| formula | symmetry | case | method | work function [eV] | measured |
|---|---|---|---|---|---|
| BaZnSbP | P4/nmm | (112) surface | r²SCAN+rVV10 | 3.02 | - |
| Au$_2$CaSi$_2$ | I4/mmm | (103)-oriented surface | PBEsol | 4.27 | - |
| ordered Hf$_{0.5}$Ti$_{0.5}$Nb$_2$ | P4/mmm | (101)-oriented surface | r²SCAN | 3.54 | - |
| YLiSi | P6$_3$/mmc | (10-13)-oriented surface | PBEsol | 3.01 | - |
| CuPdGe | P-62m | (30-32)-oriented surface | r²SCAN | 4.67 | - |
| CaCuZn4 | P-6m2 | (11-20) surface | PBEsol | 3.84 | - |
| HgAu$_3$ | P6$_3$/mmc | (11-20)-oriented surface | r²SCAN | 4.75 | - |
| HfTi2Nb3 | Cmmm | (120) surface | PBEsol | 3.63 | - |
| Sc$_3$BaTe$_6$ | C2/m | (001)-oriented surface | r²SCAN | 3.16 | - |
| CrNi | P4/mmm | (110) surface | r²SCAN | 4.20 | - |
| ZrSi$_2$ | P4$_2$/nmc | (201)-oriented surface | r²SCAN | 4.45 | ZrSi2 (Cmcm): work function 3.9 eV (approximate mid-value of reported values) |
| CuPt$_4$La | P-6m2 | (11-22)-oriented surface | r²SCAN | 4.44 | - |
| AgGaAl2 | R-3m | (10-14) surface | r²SCAN+rVV10 | 4.22 | - |
| Zn$_3$Ag | Pm-3m | (110)-oriented surface | r²SCAN | 4.42 | - |
| Nb$_5$Si$_3$ | I4/mcm | (111)-oriented surface | r²SCAN | 4.10 | - |
| CuGe$_2$ | Fm-3m | (210)-oriented surface | r²SCAN | 4.44 | - |
| Ti$_2$HfO | Cmmm | (100)-oriented surface | r²SCAN | 4.00 | - |
| Hf5Ge3C | P63/mcm | (21-30) surface | r²SCAN | 4.45 | - |
| ErMg2Hg3 | P-3m1 | (10-10) surface | LDA | 4.08 | - |
| Y$_5$GeS$_4$ | I4/m | (110)-oriented surface | PBEsol | 2.39 | - |
| Nb$_3$BN | R-3 | (11-23)-oriented surface | r²SCAN | 4.00 | - |
| TaZrAsS | P3m1 | (11-20)-oriented surface | r²SCAN+rVV10 | 3.91 | - |
| Ga$_5$ZnTa$_2$ | P-4m2 | (113)-oriented surface | r²SCAN | 4.22 | - |
| Mo2Tc | P-3m1 | (20-21) surface | r²SCAN+rVV10 | 4.07 | - |
| Bi$_2$SnSb$_2$ | P-3m1 | (01-11)-oriented surface | r²SCAN | 4.23 | - |
| In$_3$PtRh$_2$Zr$_2$Sc | Amm2 | (010)-oriented surface | LDA | 4.35 | - |
| Al$_2$NiZr | Cmcm | (041)-oriented surface, spin polarisation off | r²SCAN+rVV10 | 4.10 | - |
| TaMo3 | Fm-3m | (331) surface | r²SCAN | 4.27 | - |
| SnPd$_6$Mg$_3$ | P4/mmm | (113)-oriented surface | PBEsol | 4.15 | - |
| CdSc$_3$N | Pm-3m | (210)-oriented surface | r²SCAN | 3.00 | - |
| C49 TiSi$_2$ | - | (151)-oriented surface | r²SCAN | 4.38 | TiSi2 (Fddd): work function 4.1 eV |
| Ir$_4$RuTe$_6$Se$_4$ | C2/m | (401)-oriented surface | r²SCAN+rVV10 | 5.15 | - |